one Rh adatom on O/W(110) (θ_O = 0.5 ML, 2×1 order, O in threefold hollows) by RPBE (remark: the same calculation in r2SCAN+rVV10 missed its lab check on metal adatoms; the adatom is metastable, as it's lower once it enters or rearranges the surface) => energy of adsorption from the free atom (negative for stable adsorption) -4.475 eV
single Cu adatom on the Ru(0001) surface whose outermost layer is one-quarter Al by r2SCAN+rVV10 (remark: this method missed its lab check on metal adatoms; the slab's magnetism may be an artefact; the added element's arrangement is assumed) => energy of adsorption from the free atom (negative for stable adsorption) -3.552 eV